orthorhombic perovskite NdScO3 by r²SCAN (on a learned potential's structures, which DFT didn't relax again where its forces were small, with any size correction from that potential's own relaxations) -> migration energy Em of Cu_i along the easiest route 0.425 eV
double perovskite Ba2MgWO6, ion: Cu, by: interstitial, directions: 1 by r²SCAN (on a learned potential's structures, which DFT didn't relax again where its forces were small, with any size correction from that potential's own relaxations) -> migration energy Em of Cu_i along the easiest route 0.281 eV
Ca2CoSi2O7 in P-421m, ion: Cu, by: interstitial, directions: 1 by r²SCAN (on a learned potential's structures, which DFT didn't relax again where its forces were small, with any size correction from that potential's own relaxations) (remark: here with no correction for the supercell's size) -> migration energy Em of Cu_i along the easiest route 1.198 eV
HfGe2O6 in C2/c by r²SCAN (on a learned potential's structures, which DFT didn't relax again where its forces were small, with any size correction from that potential's own relaxations) (remark: here with no correction for the supercell's size) -> migration energy Em of Cu_i along the easiest route 0.44 eV
layered perovskite Ca3Ti2O7 by r²SCAN (on a learned potential's structures, which DFT didn't relax again where its forces were small, with any size correction from that potential's own relaxations) -> migration energy Em of Cu_i along the easiest route 0.286 eV
Ni3(AsO4)2 in Cmce by r²SCAN (on a learned potential's structures, which DFT didn't relax again where its forces were small, with any size correction from that potential's own relaxations) -> migration energy Em of Cu_i along the easiest route 0.899 eV
LiNbO3-type MgTiO3 in R3c by r²SCAN+U (on a learned potential's structures, which DFT didn't relax again where its forces were small, with any size correction from that potential's own relaxations) -> migration energy Em of Cu_i along the easiest route 0.666 eV
CaMg30TiO32 in P4/mmm by r²SCAN+U (on a learned potential's structures, which DFT didn't relax again where its forces were small, with any size correction from that potential's own relaxations) (remark: here with no correction for the supercell's size) -> migration energy Em of Cu_i along the easiest route 0.678 eV